| Formula | Case | Functional | Remark | +3/+1 trap level above the valence band edge of amorphous In2O3 [eV] |
|---|---|---|---|---|
| O-deficient site (V_O) with added H close to the a-HfO2/a-In2O3 interface | 0.0 Å into the amorphous HfO2 from interface 1 | DFT (r2SCAN) | one site in one model; one charge is only metastable; the passivant doesn't stay bonded at the defect; the defect moves or rebonds away from this site; its depth differs with its charge; the same calculation in HSE06 missed its lab check | 2.31 |